Compound; Symmetry; Method; Electronic band gap at the r2SCAN+SOC level [eV]
AsF5; I4/m; r2SCAN + spin-orbit coupling; 5.10
Pd3Se2S; P4_2/mbc; r2SCAN + spin-orbit coupling; 0.48
MgSrSbF; P4/nmm; r2SCAN + spin-orbit coupling; 1.37
Na2Ca2WO6; C2/m; r2SCAN + spin-orbit coupling; 3.84